DFT results

Task: estimate the r2SCAN+U+rVV10 result for SrCrO2 (space group Cmcm).
Answer: largest local moment 2.65 μB, magnetic polarization J 0.00 T and energy change from FM to the most stable non-FM ordering -439 meV per magnetic atom

Q: What does DFT (PBE) give for MgS2O6 (space group R-3)?
A: The ρ_calc is 2.43 g cm⁻³, the energy relative to competing phases is 24 meV per atom and the crystal binding energy relative to isolated atoms is 4.54 eV/atom.

Q: What does r2SCAN meta-GGA give for Cr2Fe3Ni9P7 (space group P-6) (remark: the magnetic order is undecided)?
A: The largest local moment is 3.28 μB, the magnetic polarization J is 0.42 T and the magnitude of the spin polarisation P at the Fermi energy is 1 %.

Task: estimate the PBEsol+DMFT at 600 K, paramagnetic result for LiMn4CrO6 (space group C2) (double counting: following, kelvin: 600).
Answer: PM-phase electronic gap within DMFT 3.0 eV, maximum single-axis long-lived local moment of the paramagnetic phase from DMFT 4.8 μB and maximum instantaneous local moment along a single axis (DMFT) 4.85 μB

Task: estimate the HSE06 hybrid DFT result for GaAlB2O6 (space group C2/c).
Answer: calculated bandgap energy 6.96 eV

Task: estimate the r2SCAN meta-GGA result for NaLiMn2Cl6 (space group P2_12_12).
Answer: calculated bandgap energy 3.59 eV

Q: What does r2SCAN meta-GGA give for Fe5O8 (space group C2/m)?
A: The largest local moment is 3.72 μB, the magnetic polarization J is 0.00 T and the energy change from FM to the most stable non-FM ordering is -314.3 meV per magnetic atom.

Task: estimate the DFT (PBE) result for Er2Ir6B (space group Cm).
Answer: mean atomic volume 16.2 Å³/atom

Task: estimate the r2SCAN meta-GGA result for Sc2MnFe2Co (space group C2/m).
Answer: mean atomic volume 14.9 Å³/atom

Task: estimate the DFT (PBE) result for PbCuF4 (space group R-3).
Answer: ΔE_f -1.90 eV/atom

Task: estimate the DFT (PBE) result for NaNbN2 (space group R-3m).
Answer: ΔE_f -0.77 eV/atom

Task: estimate the r2SCAN meta-GGA result for Mn9Pd10Pb (space group P4/m).
Answer: calculated bandgap energy 0.00 eV

Task: estimate the r2SCAN+U result for Cr3TiV2O12 (space group P1).
Answer: ρ_calc 4.60 g cm⁻³ and energy relative to competing phases 32 meV per atom

Task: estimate the r2SCAN meta-GGA result for CuFe2Cr3S8 (space group R3m).
Answer: ρ_calc 4.01 g cm⁻³, energy relative to competing phases 17 meV per atom and crystal binding energy relative to isolated atoms 4.20 eV/atom

Task: estimate the r2SCAN meta-GGA result for La2Fe5Co9Zn3 (space group R3m).
Answer: net magnetic moment μ 1.40 μB per atom

Q: What does r2SCAN meta-GGA give for Sc3Rh2PtSn3 (space group P-62m)?
A: The ΔE_f is -0.94 eV/atom.